Computed values

Compound, Space group, System, Theory, Volume [Å³ per atom]
TiFePb, P-62m, at 2 GPa, PET-OMat-S (machine-learned potential), 17.5